DFT results

DFT-r2SCAN run on IrBa2Si (space group P-3m1, No. 164) finished: absorption cross section per unit volume of a small sphere in water from 400 to 700 nm = 15 μm²/μm³, absorption cross section per unit volume of a small sphere in water from 700 to 1350 nm = 4.0 μm²/μm³
DFT-r2SCAN run on TcThAsN (space group P4/nmm, No. 129) finished: absorption cross section per unit volume of a small sphere in water from 400 to 700 nm = 13 μm²/μm³, absorption cross section per unit volume of a small sphere in water from 700 to 1350 nm = 4.3 μm²/μm³
DFT-r2SCAN run on PdRhBaAs2 (space group I-4m2, No. 119) finished: absorption cross section per unit volume of a small sphere in water from 400 to 700 nm = 22 μm²/μm³, absorption cross section per unit volume of a small sphere in water from 700 to 1350 nm = 12 μm²/μm³
DFT-r2SCAN run on Ga2Rh4Mg5 (space group P-1, No. 2) finished: absorption cross section per unit volume of a small sphere in water from 400 to 700 nm = 19 μm²/μm³, absorption cross section per unit volume of a small sphere in water from 700 to 1350 nm = 5.4 μm²/μm³
DFT-r2SCAN run on Al3Ga2PtSc3 (space group P-62m, No. 189) finished: absorption cross section per unit volume of a small sphere in water from 400 to 700 nm = 13 μm²/μm³, absorption cross section per unit volume of a small sphere in water from 700 to 1350 nm = 4.5 μm²/μm³
DFT-r2SCAN run on ZnPtPdBa (space group R3m, No. 160) finished: absorption cross section per unit volume of a small sphere in water from 400 to 700 nm = 21 μm²/μm³, absorption cross section per unit volume of a small sphere in water from 700 to 1350 nm = 7.4 μm²/μm³
DFT-r2SCAN run on InRh4Y5 (space group P4/mmm, No. 123) finished: absorption cross section per unit volume of a small sphere in water from 400 to 700 nm = 21 μm²/μm³, absorption cross section per unit volume of a small sphere in water from 700 to 1350 nm = 6.8 μm²/μm³
r2SCAN+rVV10 run on rocksalt BiGd finished: absorption cross section per unit volume of a small sphere in water from 400 to 700 nm = 12 μm²/μm³, absorption cross section per unit volume of a small sphere in water from 700 to 1350 nm = 4.4 μm²/μm³
DFT-r2SCAN run on CuRuZrSc (space group F-43m, No. 216) finished: absorption cross section per unit volume of a small sphere in water from 400 to 700 nm = 15 μm²/μm³, absorption cross section per unit volume of a small sphere in water from 700 to 1350 nm = 5.8 μm²/μm³
DFT-r2SCAN run on Ni2Nb9S6 (space group P-62m) finished: absorption cross section per unit volume of a small sphere in water from 400 to 700 nm = 13 μm²/μm³, absorption cross section per unit volume of a small sphere in water from 700 to 1350 nm = 4.3 μm²/μm³
DFT-r2SCAN run on Al4Au3Ba2Ge (space group P-4m2, No. 115) finished: absorption cross section per unit volume of a small sphere in water from 400 to 700 nm = 20 μm²/μm³, absorption cross section per unit volume of a small sphere in water from 700 to 1350 nm = 5.5 μm²/μm³
DFT-r2SCAN run on Ni4Y3Ca3 (space group Amm2, No. 38) finished: absorption cross section per unit volume of a small sphere in water from 400 to 700 nm = 19 μm²/μm³, absorption cross section per unit volume of a small sphere in water from 700 to 1350 nm = 5.3 μm²/μm³
DFT-r2SCAN run on In6SrBa (space group Pmm2, No. 25) finished: absorption cross section per unit volume of a small sphere in water from 400 to 700 nm = 12 μm²/μm³, absorption cross section per unit volume of a small sphere in water from 700 to 1350 nm = 3.6 μm²/μm³
DFT-r2SCAN run on Hf2Pt9Au (space group P4/mmm) finished: absorption cross section per unit volume of a small sphere in water from 400 to 700 nm = 11 μm²/μm³, absorption cross section per unit volume of a small sphere in water from 700 to 1350 nm = 4.2 μm²/μm³
DFT-r2SCAN run on SnAgSe2 (space group R-3m, No. 166) finished: absorption cross section per unit volume of a small sphere in water from 400 to 700 nm = 12 μm²/μm³, absorption cross section per unit volume of a small sphere in water from 700 to 1350 nm = 9.1 μm²/μm³
DFT-r2SCAN run on Mg3CuAu2 (space group Cmmm) finished: absorption cross section per unit volume of a small sphere in water from 400 to 700 nm = 9.5 μm²/μm³, absorption cross section per unit volume of a small sphere in water from 700 to 1350 nm = 2.2 μm²/μm³